Simulation summary

CeAuSb in P63/mmc; r²SCAN+rVV10; real part of the dielectric function at 633 nm: 11; optical dielectric constant (imaginary part, 633 nm): 20